{"compound": "monoclinic ordered Hf₀.₂₅Zr₀.₅Ti₀.₂₅N", "space_group": "C2/m", "method": "DFT (PBEsol)", "bulk modulus [GPa]": 273}
{"compound": "tetragonal Ta₅WSn₂", "space_group": "P-4m2", "method": "MACE-MPA-0 (machine-learned potential)", "bulk modulus [GPa]": 210}
{"compound": "orthorhombic SrPb₄S₅", "space_group": "Immm", "method": "PET-OMat-S (machine-learned potential)", "bulk modulus [GPa]": 49}
{"compound": "hexagonal FeCo₉", "space_group": "P-6m2", "method": "PET-OMat-S (machine-learned potential)", "bulk modulus [GPa]": 132}
{"compound": "orthorhombic Fr₂Ni₃Te₄", "space_group": "Fmmm", "method": "DFT (PBEsol)", "bulk modulus [GPa]": 19}
{"compound": "tetragonal Ag₂Cu₅", "space_group": "I4/mmm", "method": "MACE-MPA-0 (machine-learned potential)", "bulk modulus [GPa]": 110}
{"compound": "InAl2NP2", "space_group": "Imm2", "method": "MACE-MPA-0 (machine-learned potential)", "bulk modulus [GPa]": 100}
{"compound": "orthorhombic Zn₇S₃Te₄", "space_group": "Imm2", "method": "Stillinger-Weber (force field)", "bulk modulus [GPa]": 86}
{"compound": "trigonal Al₃B₃N₃Sb₂P", "space_group": "P31m", "method": "MACE-MPA-0 (machine-learned potential)", "bulk modulus [GPa]": 92}
{"compound": "Mo4CoNi3Ge4", "space_group": "Pm", "method": "PET-OMat-S (machine-learned potential)", "bulk modulus [GPa]": 205}
{"compound": "monoclinic Pt₂Ni₃Si₂", "space_group": "C2/m", "method": "SevenNet-0 (machine-learned potential)", "bulk modulus [GPa]": 197}
{"compound": "monoclinic Ca₂RuRhO₆", "space_group": "C2/m", "method": "SevenNet-0 (machine-learned potential)", "bulk modulus [GPa]": 141}
{"compound": "MnAlB", "space_group": "C2/m", "method": "PET-OMat-S (machine-learned potential)", "bulk modulus [GPa]": 156}
{"compound": "tetragonal MgHfBi", "space_group": "I4/mmm", "method": "MACE-MPA-0 (machine-learned potential)", "bulk modulus [GPa]": 59}
{"compound": "cubic NaCdP", "space_group": "F-43m", "method": "r2SCAN meta-GGA", "bulk modulus [GPa]": 51}
{"compound": "tetragonal LaYAgAl", "space_group": "P4mm", "method": "SevenNet-0 (machine-learned potential)", "bulk modulus [GPa]": 50}
{"compound": "monoclinic Bi₃InSe₆", "space_group": "P2₁/m", "method": "PET-OMat-S (machine-learned potential)", "bulk modulus [GPa]": 13}
{"compound": "monoclinic CsThS₂F", "space_group": "P2₁/m", "method": "PET-MAD-S 1.6 (machine-learned potential)", "bulk modulus [GPa]": 24}
{"compound": "NbNi5", "space_group": "F-43m", "method": "HSE06 hybrid DFT", "bulk modulus [GPa]": 231}
{"compound": "Ir6Zn3Al2Ga", "space_group": "Cmmm", "method": "DFT (PBEsol)", "bulk modulus [GPa]": 243}
{"compound": "tetragonal MnRh₅Cu₂", "space_group": "I4/mmm", "method": "r2SCAN meta-GGA", "remark": "doubtful", "bulk modulus [GPa]": 213}
{"compound": "tetragonal Ti₃W₂Zn", "space_group": "P4/mmm", "method": "DFT (PBEsol)", "bulk modulus [GPa]": 163}
{"compound": "tetragonal Mg₄NiCu", "space_group": "P4/mcc", "method": "DFT (PBEsol)", "bulk modulus [GPa]": 62}
{"compound": "tetragonal LaIr₂Ge", "space_group": "I4₁/amd", "method": "DFT (PBEsol)", "bulk modulus [GPa]": 164}